Calculated properties

At the r2SCAN level, β-SrGeP2O8 (biaxially strained by -2.4% in the (001) plane) shows a maximum first-shell bond length around phosphorus of 1.544 angstrom and a strain perpendicular to the (001) plane of 1.340 %. According to HSE06, AgPS in Pnma (external pressure of 0.5 GPa) has a maximum first-shell bond length around phosphorus of 2.436 angstrom and a volumetric change of -0.855 %. At the r2SCAN level, Ca5Ga2P4 in Cmce (external pressure of 6 GPa) shows a maximum first-shell bond length around phosphorus of 2.764 angstrom and a volumetric change of -12.24 %. According to r2SCAN, ordered In0.5Ga0.5P0.75As0.25 in Pm (biaxially strained by +0.75% in the (001) plane) has a maximum first-shell bond length around phosphorus of 2.562 angstrom and a strain perpendicular to the (001) plane of -0.370 %.